- ZrI4 (P2/c), +1.2% uniaxial strain along [100]: DFT-LDA volume 38.3 Å³ per atom
- trigonal GeSi4C4Sn (P3m1): SevenNet-0 (machine-learned potential) volume 13.4 Å³ per atom
- trigonal NbMoCN (P3m1): MACE-MPA-0 (machine-learned potential) volume 10.7 Å³ per atom
- rhombohedral CoNiO2 (R-3m), biaxial ε∥ = -3.6%, (0001) plane: GGA-PBEsol volume 8.6 Å³ per atom